{"compound": "amorphous MoO3 with 4.1 OH per nm² (a model of molybdenum's native oxide), carrying the product of O-H* + Ru(C6H6)(chd) → O-Ru(C6H6)(chd·H)*", "system": "reaction Ru(C6H6)(chd·H)* + H2 → Ru(chd·H)(H2)* + C6H6, 1.46 nm² cell", "method": "r2SCAN+rVV10", "remark": "not checked against measurements; one patch of a glass that a learned potential made; the precursor's own reaction is doubtful", "reaction energy including product desorption, relative to the separated reactants [eV]": 0.86}
{"compound": "pristine TiN(100)", "system": "reaction Ru(EtCp)(NC4H4) → C11H12NRu* + H* (by C-H scission, on the surface's metal atoms; Ru(EtCp)(NC4H4) = (ethylcyclopentadienyl)(pyrrolyl)ruthenium) at a full inhibitor layer of aniline (bound by aniline → C6H6N* + ½ H2; 4.5 per nm²), less one molecule per cell,, 1.78 nm² cell", "method": "optB88-vdW//r2SCAN+rVV10", "remark": "not checked against measurements; other bonds change too", "energy of the adsorbed products relative to the separated reactants [eV]": 0.02}
{"compound": "a-Al₂O₃ with a surface OH coverage of 7.2 per nm²", "system": "reaction SiMe2(NMe2)2 → SiMe2(NMe2)* + NMe2* (with one of the surface's OH pulled off it and onto the Si in the product's settled form, so that the unit has no bond to the surface; SiMe2(NMe2)2 = bis(dimethylamino)dimethylsilane), 1.11 nm² cell", "method": "optB88-vdW//r2SCAN+rVV10", "remark": "not checked against measurements; a product has no bond to the surface, and might desorb; one patch of a glass that a learned potential made; other bonds change too; the slab has a lower form", "reaction energy from the separated reactants to the adsorbed products, with the surface annealed [eV]": -1.60}
{"compound": "hydroxylated (0001) surface of hexagonal La₂O₃ with 10.0 OH groups per nm²", "system": "reaction [C4H9S]* + HfCl4 → Cl* + [C4H9S]HfCl3 at a full inhibitor layer of butanethiol (bound by BuSH + OH* → C4H9S* + H2O; 5.8 per nm²), 1.20 nm² cell", "method": "ωB97M-V//r2SCAN+rVV10", "remark": "not checked against measurements; other bonds change too; the slab has a lower form; the surface has many forms, and lower ones may exist", "energy of the adsorbed products relative to the separated reactants [eV]": 1.62, "reaction energy including product desorption, relative to the separated reactants [eV]": 0.25}